DFT results

Within HSE06 hybrid DFT, a substitutional Os impurity at the Al site (Os(Al)) in wurtzite AlN in No. 186 (charge 0, spin 1/2, about Cs symmetry, nucleus: N with 3 Al at 1.85 to 1.88 Å and 1 Os at 2.04 Å, 2.04 Å from the atom with the most spin, mean of 2 alike) is found to have a principal ¹⁴N hyperfine value (smallest in size) of 1.29 MHz, a principal ¹⁴N hyperfine value (middle in size) of -1.52 MHz, a principal ¹⁴N hyperfine value (largest in size) of 12.8 MHz and a core-polarization part of the isotropic ¹⁴N hyperfine coupling of -2.96 MHz. The B-Be pair (B(N)–Be(B)) in hexagonal BN (at the measured lattice, charge 0, spin 1/2, about Cs symmetry, nucleus: N with 3 B at 1.41 to 1.46 Å, 2.66 Å from the atom with the most spin, mean of 2 alike) was studied in HSE06 hybrid DFT, where its principal ¹⁴N hyperfine value (smallest in size) equals -0.52 MHz, its principal ¹⁴N hyperfine value (middle in size) equals -1.06 MHz, its principal ¹⁴N hyperfine value (largest in size) equals 4.10 MHz and its core-polarization part of the isotropic ¹⁴N hyperfine coupling equals -1.63 MHz.